Computed values

compound & symmetry & system & method & remark & result \\
\hline
monoclinic Hf2S8SnV & #10 & Vac_S⁰ (next to 1 Hf and 2 V), 36-atom cell & rVV10 & doubtful: the moment doesn't fit the electron count, so bands are partly filled on this k-mesh & near-Fermi-level density of states (DOS, window half-width ≈ 0.4 eV) 0.268 states/eV per atom; spin polarisation in the vicinity of the Fermi level 53.74 %; total spin magnetic moment of the cell 4.717 μB; maximum spin magnetic moment on a single atom 1.639 μB \\
tetragonal Ba2O4Ta & #139 & - & HISS & - & near-Fermi-level density of states (DOS, window half-width ≈ 0.4 eV) 0.241 states/eV per atom \\
tetragonal Al4Ca2PdPt3 & #115 & - & vdW-DF-cx & - & near-Fermi-level density of states (DOS, window half-width ≈ 0.4 eV) 0.491 states/eV per atom \\
V3MnGa2C2 & P3m1 & - & r2SCAN+rVV10 & - & near-Fermi-level density of states (DOS, window half-width ≈ 0.4 eV) 0.451 states/eV per atom; spin polarisation in the vicinity of the Fermi level -18.56 %; maximum spin magnetic moment on a single atom 2.708 μB \\
D019 Fe3Ga & P63/mmc & Pt substituting for Fe, 16.7% Pt & N12 & - & near-Fermi-level density of states (DOS, window half-width ≈ 0.4 eV) 0.749 states/eV per atom; spin polarisation in the vicinity of the Fermi level -40.45 %; total spin magnetic moment of the cell 11.46 μB; maximum spin magnetic moment on a single atom 2.355 μB \\
cubic C6Cr23 & #225 & Pb_Cr (4-fold site), 1 in 23 & OFR2 & - & near-Fermi-level density of states (DOS, window half-width ≈ 0.4 eV) 0.891 states/eV per atom \\
rhombohedral CaNi2Pd & #166 & V_Pd⁰ (6-fold site), 36-atom cell & r2SCAN+rVV10 & - & near-Fermi-level density of states (DOS, window half-width ≈ 0.4 eV) 0.695 states/eV per atom; spin polarisation in the vicinity of the Fermi level -52.97 %; total spin magnetic moment of the cell 9.397 μB; maximum spin magnetic moment on a single atom 0.635 μB \\
tetragonal AlCuPt2 & #123 & Sc_Cu, 1 in 8 & DFT (r2SCAN) & - & near-Fermi-level density of states (DOS, window half-width ≈ 0.4 eV) 0.248 states/eV per atom \\
Ni3In & P63/mmc & Zr substituting for In, 1 in 6 & hybrid DFT (HSE06) & - & near-Fermi-level density of states (DOS, window half-width ≈ 0.4 eV) 0.378 states/eV per atom; spin polarisation in the vicinity of the Fermi level -17.49 %; maximum spin magnetic moment on a single atom 0.662 μB \\
hexagonal C2SnZr3 & #194 & V_Zr⁰ (3-fold site), 36-atom cell & DFT (LDA) & - & near-Fermi-level density of states (DOS, window half-width ≈ 0.4 eV) 0.287 states/eV per atom \\
hexagonal MgSnZr6 & #187 & Pb_Sn, 1 in 6 & r2SCAN+rVV10 & - & near-Fermi-level density of states (DOS, window half-width ≈ 0.4 eV) 0.843 states/eV per atom \\
tetragonal C4MoNb2Ti & #119 & - & DFT-PBEsol & - & near-Fermi-level density of states (DOS, window half-width ≈ 0.4 eV) 0.416 states/eV per atom \\